Calculated properties

We ran r2SCAN meta-GGA on tetragonal PbBeGe2P4 in I-4 (on the lattice of BeCdGe2P4) and found that its mean distance to the closest neighbouring atom is 2.251 angstrom and its average Pb-site bond length (4 nearest neighbors) is 2.672 angstrom.

When tetragonal KCsH2I4 in I422 (at 2 GPa) is calculated with DD-RSH-CAM, the calculated band gap is 5.68 eV.